r²SCAN gives dissolved Mg in ScAl (Pm-3m) (chemical-potential range limited by precipitation of the pure elements or by vacancies forming spontaneously, without other compounds as competing phases) (remark: this method missed its lab check; this route is in doubt) an equilibrium activation energy of diffusion by Sc vacancies, from its most stable site (Sc-rich) of 4.17 eV, an equilibrium activation energy of diffusion by Al vacancies, from its most stable site (Sc-rich) of 3.36 eV, an equilibrium activation energy of diffusion by Sc vacancies, from its most stable site (Al-rich) of 1.85 eV and an equilibrium activation energy of diffusion by Al vacancies, from its most stable site (Al-rich) of 4.98 eV.